DFT results

DFT-PBE gives Cu₂ZnSiO₄ (P3̄m1) an average volume per atom of 11 Å³/atom. PBE+D3(BJ) gives Zr₂TiMoSe₈ (P2/m) an average volume per atom of 22 Å³/atom.